DFT results

Within SevenNet-0 (machine-learned potential), a neutral Ca vacancy in CaHfO2F2 [R3m] (24-atom cell, from the pure elements) is found to have a formation energy of 9.55 eV. A neutral Pd monovacancy (VPd) (next to 5 Al and 7 Pd) in Pd<sub>5</sub>Al<sub>3</sub> [Pbam] (32-atom cell, Al-rich) was studied in PBEsol, where its formation energy equals 0.38 eV. A neutral Se vacancy in a sheet of HfSe2 (36-atom cell, Hf-rich) was studied in MACE-MPA-0 (machine-learned potential), where its formation energy equals 0.67 eV. Within optB88-vdW, a neutral Si monovacancy (VSi) (site 1 of 4) in Si<sub>2</sub>CGe [P3m1] (32-atom cell, from the pure elements) (remark: doubtful: it includes the strain energy of another functional's geometry) is found to have a formation energy of -0.26 eV. A neutral Al monovacancy (VAl) (site 2 of 2) in C14 ZrAl<sub>2</sub> (36-atom cell, Al-rich) was studied in optB88-vdW (remark: doubtful: it includes the strain energy of another functional's geometry), where its formation energy equals 1.88 eV. Within MACE-MPA-0 (machine-learned potential), a neutral Se monovacancy (VSe) in ZrSeTe [P3m1] (27-atom cell, from the pure elements) (remark: doubtful: it includes the strain energy of another functional's geometry) is found to have a formation energy of 2.47 eV. A neutral Si-on-Ge antisite (SiGe) (site 3 of 3) in Ge<sub>3</sub>SiO<sub>8</sub> [P2] (24-atom cell, from the pure elements) was studied in MACE-MPA-0+D3(BJ) (machine-learned potential), where its formation energy equals -2.91 eV. Within LDA, neutral F in an interstitial position (F<sub>i</sub>) in Hf<sub>3</sub>ZrO<sub>8</sub> [P-4m2] (48-atom cell, from the pure elements) is found to have a formation energy of 0.34 eV. A neutral Zn monovacancy (VZn) in ZnAl<sub>2</sub> [P-3m1] (24-atom cell, Zn-rich) was studied in PET-MAD-S 1.6 (machine-learned potential), where its formation energy equals 0.44 eV. A neutral K vacancy in KBe2BO3F2 [R32] (36-atom cell, from the pure elements) was studied in MACE-MPA-0+D3(BJ) (machine-learned potential), where its formation energy equals 4.92 eV. Within PBEsol, a neutral O monovacancy (VO) (site 2 of 2) in ScGe<sub>2</sub>NbO<sub>8</sub> [I-4] (24-atom cell, from the pure elements) is found to have a formation energy of 3.58 eV. A neutral Ni monovacancy (VNi) (next to 2 Bi, 3 In, 5 Ni and 1 Sb) in Ni<sub>6</sub>In<sub>2</sub>BiSb [P2] (30-atom cell, from the pure elements) was studied in PET-OMat-S (machine-learned potential), where its formation energy equals 0.41 eV.